Calculated properties

trigonal Na2PdC2 [P-3m1, #164], As_C, 1 out of 12
functional: WC
remark: doubtful: it includes the strain energy of another functional's geometry
substitution energy: 1.8 eV

trigonal MoSeTe [P-3m1, #164], As_Se, 1 out of 8
functional: DFT (LDA)
remark: doubtful: it includes the strain energy of another functional's geometry
substitution energy: 1.2 eV